We ran one-shot HSE06 on r²SCAN+rVV10 orbitals and geometries on a free-standing HfO<sub>2</sub> slab (parent phase: antipolar orthorhombic Pbca, orientation: (010), cation layers: 6) (indexed on a 10.0 × 5.2 × 5.0 Å cell, with 2 H2O taken up on each face per 50 Å² cell) (remark: not checked against measurements; sensitive to the arrangement of H; the k-mesh can miss a band edge) and found that its ionisation energy (mean of both faces) is 7.83 eV, its electron affinity (mean of both faces) is 1.79 eV and its theoretical band gap (counting any surface states) is 6.04 eV.

We ran HISS on an interstitial N<sub>2</sub> molecule in a-InZnO with In:Zn = 1:3 (mean over sites beside voids, Fermi level at the conduction band minimum, against N2 gas) (remark: a learned potential made the glass; not checked against measurements; without dispersion) and found that its formation energy (charge 0) is 1.80 eV.

When AlI<sub>2</sub>* dissociation to AlI* + I* at the (321) surface of molybdenum is calculated with optB88-vdW//rev-vdW-DF2 (remark: this method puts whole depositions too far uphill; a bond is so stretched that an adsorbate may be little more than its pieces), the reaction energy (each species adsorbed separately) is -1.66 eV.

We ran PBEsol + Boltzmann transport with a constant mean free path on paolovite (Pd<sub>2</sub>Sn) (r2SCAN structure, axes b < a < c) (remark: the same calculation in r2SCAN missed its lab check) and found that its apparent carrier density from the size of the mean Hall coefficient at 295 K is 6.02 ×10²² cm⁻³ and its Hall mobility at 295 K per nm of mean free path is 0.725 cm²/(V s).

When an O atom (bonded to 2 In and 2 Zn; 2.98 Å from the defect) at interstitial H (charge -1; as H on metal; nearest metals Zn at 1.7 Å, Zn at 1.9 Å, Zn at 2.1 Å, Ga at 2.7 Å and Zn at 2.7 Å) in amorphous InGaZnO4 of low density (5.53 g/cm³) is calculated with LAK on r²SCAN geometries (remark: such values missed their lab check; a learned potential made the glass; usually not the lowest form at this charge), the quadrupole coupling C_Q of ¹⁷O is 3.37 MHz.

When one CO2 molecule in amorphous phase of Si<sub>4</sub>O<sub>5</sub>N<sub>2</sub> (at one cell's bottleneck, in a ring of 6 Si, 1 N and 5 O atoms, centred 1.97 Å from the nearest atom of the undisturbed glass, closest contact C to O 2.43 Å, at the transition state) is calculated with r²SCAN+rVV10 (remark: a learned potential made the glass; for the intact gas, which may also react with the glass), the harmonic wavenumber of the guest with the glass held still (highest mode) is 2400 cm-1, the harmonic wavenumber of the guest with the glass held still (2nd highest mode) is 1340 cm-1, the harmonic wavenumber of the guest with the glass held still (3rd highest mode) is 620 cm-1, the harmonic wavenumber of the guest with the glass held still (4th highest mode) is 610 cm-1, the harmonic wavenumber of the guest with the glass held still (5th highest mode) is 340 cm-1 and the harmonic wavenumber of the guest with the glass held still (6th highest mode) is 220 cm-1.

We ran PBEsol on Heusler Ag<sub>2</sub>InY (r2SCAN structure) and found that its mean Fermi velocity is 7.55 ×10⁵ m/s.

We ran rev-vdW-DF2//r²SCAN+rVV10 on the reaction RuO4 → RuO3* + O* at a full inhibitor layer of CF3COOH (bound by CF3COOH → C2O2F3* + ½ H2; 6.1 per nm²), less one molecule per cell, on clean Cu(111) (1.48 nm² cell) (remark: not checked against measurements; the inhibitors move aside, over an unknown barrier) and found that its reaction energy (from the separated reactants to the adsorbed products) is -1.78 eV.

When C on Si's site next to Sn on Si's site in α-quartz SiO2 (P3221) (charge +1, spin 1/2, about C1 symmetry, nucleus: Si with 4 O at 1.61 to 1.62 Å, 3.44 Å from the atom with the most spin) is calculated with r²SCAN on HSE06 geometries (remark: the isotropic part lacks core polarization), the isotropic ²⁹Si hyperfine coupling a is 2.56 MHz and the axial ²⁹Si hyperfine coupling b (A∥ = a + 2b) is -0.55 MHz.

We ran B2GP-PLYP-D3(BJ)//ωB97X-D3(BJ) on electron-attachment-induced PF<sub>3</sub> loss from gas-phase Ir(PF<sub>3</sub>)<sub>3</sub> giving Ir(PF<sub>3</sub>)<sub>2</sub>⁻ (remark: not checked against measurements) and found that its thermochemical threshold energy at 0 K is -0.98 eV.

When sodium zinc antimonide (P4/nmm) (r2SCAN structure) is calculated with LAK + Boltzmann transport with a constant relaxation time (remark: the same calculation in r2SCAN missed its lab check on Hall coefficients for a constant mean free path; its Fermi surface is small, so slight doping could change this greatly; it has a gap, or nearly one, in some functional, so may be no metal; so anisotropic that a polycrystal's value can lie far from the mean), the ordinary weak-field Hall coefficient at 295 K (negative if electron-like) (field along a) is 217 ×10⁻¹⁰ m³/C, the ordinary weak-field Hall coefficient at 295 K (negative if electron-like) (field along c) is -204 ×10⁻¹⁰ m³/C and the ordinary weak-field Hall coefficient at 295 K (negative if electron-like) (averaged over directions) is 76.7 ×10⁻¹⁰ m³/C.

We ran scalar-relativistic Hartree-Fock on the Se + Sn system (two neutral atoms in free space) (lowest electronic state found, head-on collision, by centre-of-mass energy) (remark: not checked against measurements) and found that its distance of closest approach (at 1000 eV) is 0.665 Å and its distance of closest approach (at 3000 eV) is 0.4704 Å.